Calculated properties

| Compound | Space group | Case | Method | Result |
|---|---|---|---|---|
| WSiC$_2$ | P3m1, trigonal | P3m1 ordering, 38% unlike pairs | SevenNet-l3i5 (machine-learned potential) | atomic volume 11.7 Å^3/atom |
| α-Si$_3$N$_4$ | P31c, trigonal | -3% (0001) biaxial strain, out-of-plane dimension fixed | PET-MAD-S 1.6 (machine-learned potential) | strain energy per atom 33.58 meV atom⁻¹; average in-plane stress (tensile positive) -18.21 GPa |